Simulation summary

We ran r2SCAN ΔSCF on r2SCAN+rVV10 geometries on a surface N atom (bonded to 2 H and Si, and to Zr of the adsorbate; donating an H bond to N; level with the adsorbate-free surface's top heavy atom; one of 3 alike) beside the adsorbed product of the step N-H* + ZrCl4 → N-ZrCl3* + HCl on Si3N4(0001) (β phase, NH2: 6.0 nm⁻², NH: 6.0 nm⁻²) (coverage 0.67 per nm²) (remark: its lab check passed, but had no case like this; the product may have lower forms) and found that its N 1s binding energy (referenced to the vacuum level of the adsorbate-free surface, calibrated to one measured line) is 402.17 eV, its nitrogen 1s core-electron binding energy shift (ΔCEBE) from the same level in the substrate is 1.75 eV, its initial-state N 1s chemical shift referenced to the substrate signal is 1.12 eV and its relaxation contribution to the N 1s chemical shift with respect to the substrate peak is 0.63 eV.